First-principles data

tetragonal LaRhSn3 (I4mm); PET-OMAD-S (machine-learned potential); compression modulus: 81 GPa
cubic Ti2NbZn (Fm-3m); PBEsol; compression modulus: 137 GPa
orthorhombic K4Na3LiS2Se2 (Fmm2); PBEsol; compression modulus: 24 GPa
orthorhombic ScHgGaAl (Pmmm); SevenNet-l3i5 (machine-learned potential); compression modulus: 78 GPa
HfPt2Au (P4/mmm); MACE-MPA-0 (machine-learned potential); compression modulus: 220 GPa
trigonal NaAlTe2 (P-3m1); BEEF-vdW; compression modulus: 36 GPa
Ag3VSe4 (P-43m); PET-MAD-S 1.6+D3(BJ) (machine-learned potential); compression modulus: 21 GPa
monoclinic Cd2Si2P3Bi (C2); PBEsol; compression modulus: 68 GPa
trigonal MgPd3Au2 (P-3m1); HSE06; compression modulus: 139 GPa
rhombohedral PbSn4Te5 (R-3m); MACE-MPA-0 (machine-learned potential); compression modulus: 38 GPa
trigonal TiMoSi2C4 (P3m1); vdW-DF2; compression modulus: 170 GPa
orthorhombic CSi9 (Imm2); PET-OMAD-S (machine-learned potential); compression modulus: 99 GPa
tetragonal FePt2Cd (P4/mmm); PET-OMat-S (machine-learned potential); compression modulus: 154 GPa
orthorhombic Cu3Ni3Sn2 (Fmmm); HSE06; compression modulus: 146 GPa
Ca3Ag2Ga (P4/mmm); MACE-MPA-0 (machine-learned potential); compression modulus: 33 GPa
tetragonal BaCaBiF (P4/nmm); PBEsol; compression modulus: 33 GPa
MgGa2 (P6/mmm); PET-OMat-S (machine-learned potential); compression modulus: 47 GPa
tetragonal V5Pt3 (P-4m2); PET-MAD-S 1.6 (machine-learned potential); compression modulus: 223 GPa
trigonal Ba3Sb2 (P-3m1); PET-OMat-S (machine-learned potential); compression modulus: 24 GPa
Cs3RbNi2O4 (Amm2); PBEsol; compression modulus: 26 GPa
trigonal TiSn3C4 (P3m1); PET-OMAD-S (machine-learned potential); compression modulus: 138 GPa
monoclinic Ag4TiTeS3 (Cm); PBEsol; compression modulus: 53 GPa
rhombohedral Sc2Ag2C (R-3m); PBEsol; compression modulus: 96 GPa
tetragonal MnFeAuAl3 (I4/mmm); PET-OMat-S (machine-learned potential) (remark: doubtful: it relaxed to a cell whose proportions differ from the given one's by over 8%); compression modulus: 129 GPa
trigonal Zr2CN4 (P-3m1); PET-MAD-S 1.6 (machine-learned potential); compression modulus: 171 GPa
YCrF6 (Fm-3m); PBEsol; compression modulus: 95 GPa
monoclinic BaAu2As2 (P21/m); PET-OMat-S (machine-learned potential); compression modulus: 68 GPa
HfZrNi2 (Amm2); PBEsol; compression modulus: 158 GPa
rhombohedral AlGaSnI6 (R3); rVV10; compression modulus: 13 GPa
monoclinic KNaLi2Be4Sb4 (C2/m); PET-OMAD-S (machine-learned potential); compression modulus: 37 GPa
Sc2PtAg (P4/mmm); MACE-MPA-0 (machine-learned potential); compression modulus: 91 GPa
orthorhombic Na3Li2I5 (Imm2); PBEsol; compression modulus: 16 GPa